According to isotropic Eliashberg theory in r2SCAN, orthorhombic Ca3Cu4Si4 (Immm, #71) has an isotropic Eliashberg Tc (r2SCAN) of 0.1 K.
According to r2SCAN, orthorhombic Ti2SnO6 (Pbcn, #60) has an atomic volume of 10.7 Å^3/atom.